First-principles data

formula  space group  system  theory  remark  valence band maximum below the vacuum level [eV]
MoTe4Br  -  point defect V_{Mo} (q = 0) in a sheet, simulation box of 36 atoms  DFT-LDA  -  5.20
ScBiSb2Se3Te3  -  two-dimensional crystal  SCAN  doubtful  5.72
ordered HgS0.2Se0.4Te0.4  R3m  (11-20) surface plane, film thickness 4.5 Å  DFT (PBE)  -  5.30
ordered Ga0.5Al0.5N  -  thin film exposing the (11-20) face, thickness ≈ 8 Å, B substituted for the outermost Ga  DFT (PBEsol)  -  5.35
monoclinic zirconium dioxide  -  (100) surface plane, film thickness 15.2 Å  PBE0@PBE  -  8.81
K2HgO2  I4/mmm  (110) surface plane, film thickness 8.3 Å  HSE06@PBE  -  5.46
ordered Mg0.5Zn0.5O  R3m  (11-20) surface plane, film thickness 6.5 Å  HSEsol  -  6.84
Pb4SO3  -  two-dimensional crystal  DFT (PBE)  -  4.11